Simulation summary

With GGA-PBEsol, we obtain for neutral antisite hafnium on the tellurium sublattice (Hf_Te) in Hf6PtTe2 (hafnium platinum telluride) in No. 157 (27-atom supercell) a DOS near EF (about ±0.4 eV) of 0.698 states/eV per atom.
With GGA-PBEsol, we obtain for the neutral iridium vacancy (V_Ir) in GaInCo2Ir2Hf2 in No. 115 (32-atom supercell) a DOS near EF (about ±0.4 eV) of 0.473 states/eV per atom, a spin polarisation in the vicinity of the Fermi level of 24.23 %, a net spin magnetic moment per cell of 5.07 μ_B and a largest single-site spin moment (m_max) of 0.912 μ_B.
With GGA-PBEsol, we obtain for hafnium at the tungsten position (Hf_W) (site 2 of 7) in Ta-Nb-W compound Ta4NbW11 in No. 115 (9.09% Hf doping) a DOS near EF (about ±0.4 eV) of 0.622 states/eV per atom.
With r2SCAN meta-GGA, we obtain for the Ru-Pt-Al compound RuPt2Al4 in No. 12 a DOS near EF (about ±0.4 eV) of 0.273 states/eV per atom.
Calculations on iron at the platinum position (Fe_Pt) in niggliite (SnPt) (1 of 16 replaced) with r2SCAN meta-GGA yield a DOS near EF (about ±0.4 eV) of 0.348 states/eV per atom, a spin polarisation in the vicinity of the Fermi level of -3.44 % and a largest single-site spin moment (m_max) of 2.681 μ_B.
Calculations on Sc3TlB (scandium thallium boride) in No. 166 with HISS yield a DOS near EF (about ±0.4 eV) of 0.589 states/eV per atom.
With r2SCAN meta-GGA, we obtain for tin at the sulfur position (Sn_S) in famatinite Cu3SbS4 in No. 121 (25% Sn doping) a DOS near EF (about ±0.4 eV) of 0.353 states/eV per atom.
Calculations on Se substituting for C in NbCrGaC in P63mc (1 in 8) with DFT-LDA yield a DOS near EF (about ±0.4 eV) of 0.714 states/eV per atom.
With GGA-PBEsol, we obtain for the Mg-Sc-Ni compound MgScNi in No. 123 a DOS near EF (about ±0.4 eV) of 0.655 states/eV per atom.
With GGA-PBEsol, we obtain for cadmium at the tantalum position (Cd_Ta) (6-fold site) in Ta3B2 (tantalum boride) in No. 127 (1 of 24 replaced) a DOS near EF (about ±0.4 eV) of 0.322 states/eV per atom.
Calculations on gold at the gallium position (Au_Ga) (site 2 of 3) in Ca-Zn-Ga-Al compound Ca2ZnGa4Al3 in No. 21 (1 of 12 replaced) with r2SCAN+SOC yield a DOS near EF (about ±0.4 eV) of 0.208 states/eV per atom.
Calculations on the Ba-Ag-In compound BaAg3In4 in No. 123 with OFR2 yield a DOS near EF (about ±0.4 eV) of 0.433 states/eV per atom.
Calculations on zinc at the cobalt position (Zn_Co) in B2 cobalt monosilicide (12.5% Zn doping) with revTPSS yield a DOS near EF (about ±0.4 eV) of 0.676 states/eV per atom, a spin polarisation in the vicinity of the Fermi level of -20.32 %, a net spin magnetic moment per cell of 1.458 μ_B and a largest single-site spin moment (m_max) of 0.243 μ_B.
Calculations on La4CoPd in P2/m with r2SCAN meta-GGA yield a DOS near EF (about ±0.4 eV) of 0.965 states/eV per atom.
With r2SCAN meta-GGA, we obtain for tantalum at the vanadium position (Ta_V) in Ti5VN3 (titanium vanadium nitride) in No. 65 (1 of 4 replaced) (remark: doubtful: a missing or small moment may come from starting with too little spin, or none) a DOS near EF (about ±0.4 eV) of 0.501 states/eV per atom.
Calculations on Sr2Au4CuSi3 (strontium gold copper silicide) in No. 115 with GGA-PBEsol yield a DOS near EF (about ±0.4 eV) of 0.354 states/eV per atom.
With r2SCAN meta-GGA, we obtain for the Pd-Al compound Pd7Al in No. 225 a DOS near EF (about ±0.4 eV) of 1.110 states/eV per atom.
With GGA-PBEsol, we obtain for the La-Pd-Zn-Hg compound LaPd2ZnHg in No. 22 a DOS near EF (about ±0.4 eV) of 0.506 states/eV per atom, a Voigt–Reuss–Hill shear modulus of 17.17 GPa, an E_Hill of 48.61 GPa, a formation energy referenced to the I4/mmm phases of LaPd2Zn2 and LaPd2Hg2 of 14.73 meV atom⁻¹, a Poisson's ratio (Voigt–Reuss–Hill average) of 0.416 and a vL (polycrystal) of 3.424 km/s.
With r2SCAN meta-GGA, we obtain for silver at the nickel position (Ag_Ni) in Mn-Pd-Ni-Au compound MnPdNiAu in No. 119 (1 of 8 replaced) (remark: doubtful) a DOS near EF (about ±0.4 eV) of 0.627 states/eV per atom, a spin polarisation in the vicinity of the Fermi level of -7.82 % and a largest single-site spin moment (m_max) of 4.211 μ_B.
Calculations on bismuth at the hafnium position (Bi_Hf) in ordered Hf0.2Ti0.8N in No. 139 (1 of 5 replaced) with TM yield a DOS near EF (about ±0.4 eV) of 0.424 states/eV per atom.
With GGA-PBEsol, we obtain for the neutral cobalt vacancy (V_Co) in dicobalt nitride in No. 60 (24-atom supercell) a DOS near EF (about ±0.4 eV) of 0.935 states/eV per atom.
With DFT-LDA, we obtain for the Y-Ag compound Y2Ag in No. 189 a DOS near EF (about ±0.4 eV) of 1.012 states/eV per atom.
With GGA-PBEsol, we obtain for the neutral strontium vacancy (V_Sr) (next to 3 Ba, 7 Ca and 2 Sr) in Ba-Sr-Ca compound Ba2Sr3Ca4 in No. 12 (36-atom supercell) a DOS near EF (about ±0.4 eV) of 1.465 states/eV per atom.
Calculations on MgCu2 in P63/mmc with GGA-PBEsol yield a DOS near EF (about ±0.4 eV) of 0.370 states/eV per atom.